Calculated properties

crystal	symmetry	system	theory	remark	specific surface energy [J m⁻²]
2H-AgCoO2(11-20)	-	7.1 Å slab	DFT-LDA	doubtful: it includes the strain energy of another functional's geometry	1.89
Lu	P63/mmc	(11-20) surface, 8.6 Å film	PET-MAD-S 1.6 (machine-learned potential)	-	1.27
NiCu6(1 0 0)	#12	4.2 Å slab	GGA-PBE	-	1.51
coloradoite (HgTe)	-	(1 1 0) face, 14.0 Å slab	GGA-PBEsol	-	0.18